formula & space group & system & method & remark & result \\
\hline
Mg2NiAg & Fm-3m & neutral Ni vacancy, 32-atom cell & optB88-vdW & - & density of electronic states g(E) within roughly 0.4 eV on either side of the Fermi level 0.417 states/eV per atom \\
Cu$_{2}$GeS$_{3}$ (copper germanium sulphide) & Imm2, orthorhombic & - & LDA & - & density of electronic states g(E) within roughly 0.4 eV on either side of the Fermi level 0.124 states/eV per atom \\
platinum nickel antimonide (PtNi$_{12}$Sb$_{3}$) & P4/mmm, tetragonal & Co-on-Ni substitution (CoNi) (site 5 of 5), 8.33% Co & r2SCAN & doubtful: the cells may be in different spin or electronic states, so their differences needn't come from the stated change & density of electronic states g(E) within roughly 0.4 eV on either side of the Fermi level 0.882 states/eV per atom \\
LaCu$_{2}$Al$_{3}$ intermetallic & P6/mmm, hexagonal & - & HSE06 & - & density of electronic states g(E) within roughly 0.4 eV on either side of the Fermi level 0.242 states/eV per atom \\
AgCuIn$_{4}$ intermetallic & Fmmm, orthorhombic & neutral native Ag interstitial ($\mathrm{Ag_{i}}$), 24-atom cell & r2SCAN & doubtful & density of electronic states g(E) within roughly 0.4 eV on either side of the Fermi level 0.285 states/eV per atom \\
CoAg & P-3m1 & Cd substituting for Ag (site 3 of 3), 16.7% Cd & TASK & - & density of electronic states g(E) within roughly 0.4 eV on either side of the Fermi level 0.654 states/eV per atom; spin polarization P close to the Fermi level -64.76 %; total spin moment m$_{s}$ of the cell 11.51 Bohr magnetons; largest atomic spin magnetic moment 2.063 Bohr magnetons \\
Mg$_{3}$La$_{4}$Zn intermetallic & P4/mmm, tetragonal & neutral La vacancy (VLa) (8-fold site), 32-atom cell & PBEsol & - & density of electronic states g(E) within roughly 0.4 eV on either side of the Fermi level 1.068 states/eV per atom \\
Cu$_{2}$InBi$_{2}$Se$_{2}$O$_{4}$ & I4/mmm, tetragonal & Ge-on-In substitution (GeIn), 1 in 4 & HSEsol & - & density of electronic states g(E) within roughly 0.4 eV on either side of the Fermi level 0.173 states/eV per atom \\